Computed values

At the DFT (r2SCAN) level, Co₄MnFe₃ (Im-3m) shows an average DOS within approximately ±0.4 eV of the Fermi level of 0.230 states/eV per atom, a spin polarisation in the vicinity of the Fermi level of 26.88 %, a highest Γ-point phonon frequency of the simulation cell of 328.3 1/cm and a maximum atom-resolved spin moment of 3.358 μ_B.
At the DFT (r2SCAN) level, ScAgF4 (P4/mmm) shows an electron band mass of 0.64 m₀.
According to MACE-MPA-0+D3(BJ) (machine-learned potential), Cs2NaSbSe4 (I-42m) has a bulk modulus of 18 GPa.
At the r2SCAN+rVV10 level, SrScCuTe3 (P21/m) shows a theoretical E_gap of 0.36 eV.